## a-InGaZnO4 (cooling rate 270 K/ps), 13 O atoms (those within 4 Å of the defect) at an O vacancy holding one H (charge +1; as H on metal; the missing O was bonded to 2 In and 1 Ga; nearest metals Ga at 1.9 Å, In at 2.1 Å, In at 2.5 Å, Ga at 3.5 Å and In at 3.5 Å)
r2SCAN results
remark: not checked against measurements; a learned potential made the glass; without the cell's charged background, about 0.2 eV higher per unit of positive charge
mean initial-state O 1s binding-energy shift (relative to the same atoms without the defect): 0.13 eV